Task: estimate the r2SCAN molecular dynamics result for the Al primary knock-on atom (PKA) in AlSb (space group No. 216) (E_PKA = 20.6 eV, one run, T = 0 K, 144 atoms, CN = 4 (Sb), initial velocity along [-1 0.15 0.55], 46° off the PKA→bonded neighbor vector, impact parameter b = 1.2 Å to Sb 5.0 Å ahead).
Answer: kinetic energy of the struck atom (at 404.51 fs) 0.68 eV, kinetic energy of the struck atom (at 607.51 fs) 0.01 eV, kinetic energy of the struck atom (at 911.2 fs) 0.03 eV and kinetic energy of the struck atom (at 1369.18 fs) 0.10 eV

Q: What does r2SCAN molecular dynamics give for the N primary knock-on atom (PKA) in BN (space group No. 216) (PKA bonded to 4 B, 184-atom supercell, T = 0 K, recoil about 3° off [-1-1-1] and 3° from the direction to a bonded neighbor, impact parameter 0.1 Å with the B atom 1.6 Å ahead, single trajectory at a PKA energy of 97.2 eV)?
A: The kinetic energy of the struck atom (at 2.48 fs) is 49.15 eV, the kinetic energy of the struck atom (at 3.53 fs) is 8.48 eV, the kinetic energy of the struck atom (at 5.2 fs) is 1.73 eV, the kinetic energy of the struck atom (at 7.71 fs) is 2.20 eV, the kinetic energy of the struck atom (at 11.39 fs) is 2.63 eV and the kinetic energy of the struck atom (at 17.09 fs) is 2.24 eV.

Q: What does r2SCAN molecular dynamics give for the As primary knock-on atom (PKA) in AlAs (space group No. 216) (E_PKA = 18.8 eV, one run, T = 0 K, 144 atoms, CN = 4 (Al), initial velocity along [0.32 -0.48 1], 26° off the PKA→bonded neighbor vector, impact parameter b = 1.1 Å to Al 2.2 Å ahead)?
A: The kinetic energy of the struck atom (at 59.64 fs) is 3.89 eV, the kinetic energy of the struck atom (at 90.49 fs) is 1.21 eV, the kinetic energy of the struck atom (at 134.32 fs) is 0.51 eV, the kinetic energy of the struck atom (at 202.5 fs) is 0.19 eV, the kinetic energy of the struck atom (at 299.89 fs) is 1.33 eV and the kinetic energy of the struck atom (at 450.99 fs) is 1.98 eV.

Task: estimate the r2SCAN molecular dynamics result for a recoiling F atom in AlF3 (α-AlF3 structure, bonded to 2 Al, 176-atom cell at 0 K, kicked about 3° off [10-10], 49° from pointing at a bonded neighbour, on a line that passes 0.3 Å from the F atom 5.0 Å ahead, one trajectory after a recoil of 29.7 eV).
Answer: kinetic energy of the struck atom (at 30.27 fs) 3.11 eV, kinetic energy of the struck atom (at 45.41 fs) 0.38 eV, kinetic energy of the struck atom (at 70.15 fs) 0.07 eV, kinetic energy of the struck atom (at 101.1 fs) 0.90 eV, kinetic energy of the struck atom (at 151.48 fs) 0.16 eV and kinetic energy of the struck atom (at 226.79 fs) 0.07 eV

Q: What does r2SCAN molecular dynamics give for the P primary knock-on atom (PKA) in GaP (space group No. 216) (14.3 eV PKA bonded to 4 Ga, 144-atom supercell, 0 K, recoil along [0.75 0.4 1], 54° from the direction to a bonded neighbor, impact parameter 1.3 Å relative to the P atom 3.6 Å ahead, single trajectory)?
A: The kinetic energy of the struck atom (at 3.59 fs) is 13.70 eV, the kinetic energy of the struck atom (at 6.04 fs) is 12.83 eV, the kinetic energy of the struck atom (at 8.59 fs) is 11.83 eV, the kinetic energy of the struck atom (at 12.6 fs) is 10.51 eV, the kinetic energy of the struck atom (at 18.29 fs) is 9.35 eV and the kinetic energy of the struck atom (at 26.01 fs) is 7.06 eV.